Computed values

formula & case & method & remark & electron affinity [eV] \\
\hline
Hf$_{4}$P$_{2}$TeSe$_{3}$Cl$_{2}$ & 2D sheet & DFT-PBE & doubtful & 4.82 \\
ordered WS$_{1.5}$Se$_{0.5}$ & 2D sheet, uniaxially strained by +3% along a shortest lattice vector & DFT (r2SCAN) & doubtful & 3.64 \\
PbZrBr$_{6}$ & 2D sheet, in-plane strain: +1.5%, biaxial & DFT (LDA) & - & 4.38 \\
WMoSeS$_{2}$Te & 2D sheet, uniaxially strained by +1.6% along a shortest lattice vector & DFT-PBEsol & doubtful & 4.51 \\
TiSnS$_{4}$ & 2D sheet, in-plane strain: +2%, biaxial & DFT-PBEsol & - & 6.66 \\
VSSe & 2D sheet, in-plane strain: +0.5%, biaxial & hybrid DFT (HSE06) & doubtful & 5.79 \\
HfZrP2I2 & sheet & DFT-PBEsol & doubtful & 4.76 \\
ZrSeTe & 2D sheet & DFT (r2SCAN) & - & 4.90 \\
PtZrS$_{4}$ & 2D sheet, in the HfZrS$_{4}$ lattice & r2SCAN+rVV10 & - & 4.98 \\
BiIn$_{2}$SbTe$_{6}$ & 2D sheet, uniaxially strained by +2% along a shortest lattice vector & HSEsol & doubtful: the step to a band edge, which was taken from another method's bands, may not hold here & 5.26 \\
MoSeTe & 2D sheet, in-plane strain: +4.8%, biaxial & DFT-PBE & doubtful & 4.79 \\
GeSSe & 2D sheet, in-plane strain: +2%, biaxial & PBE+D3(BJ) & doubtful & 5.93 \\
GeSe & 2D sheet, in the GeS lattice & DFT (LDA) & - & 3.53 \\
HfZr3Se6S2 & sheet & DFT-PBEsol & - & 5.29 \\
Bi2Te3 & sheet & PBEsol+D3(BJ) & - & 4.24 \\
ZrSSe & 2D sheet, in-plane strain: -1.5%, biaxial & optB88-vdW & doubtful & 5.43 \\
SnS$_{2}$ & 2D sheet, in-plane strain: +0.75%, biaxial & DFT (LDA) & - & 5.45 \\
ordered Mo$_{0.5}$W$_{0.5}$S$_{2}$ & 2D sheet, in-plane strain: +1.5%, biaxial & hybrid DFT (HSE06) & - & 4.09 \\
ScGe2SbS5 & sheet, -1% biaxial strain in its plane & hybrid DFT (HSE06) & doubtful & 5.33 \\
PbCl$_{2}$ & 2D sheet, in the PbBr$_{2}$ lattice & optB88-vdW & - & 4.62 \\
TeI & 2D sheet & DFT-PBEsol & - & 4.61 \\
SrBi$_{2}$Te$_{4}$ & 2D sheet & DFT-PBEsol & - & 4.45 \\
Bi$_{2}$Sb$_{2}$Te$_{3}$Se$_{3}$ & 2D sheet & r2SCAN+D3(BJ) & - & 4.84 \\
ordered MoS$_{0.5}$Se$_{1.5}$ & 2D sheet, uniaxially strained by -3% along a shortest lattice vector & DFT-PBEsol & doubtful & 3.72 \\